Calculated properties

* (010)-oriented Sr2PbSnO6 surface (space group P2_1/c), 11.8 Å thick film: r²SCAN+rVV10 VBM depth below vacuum 6.32 eV
* AgZnVO4, (100) film, about 8 Å thick, with S for the outermost O: DFT-HSE06 VBM depth below vacuum 7.13 eV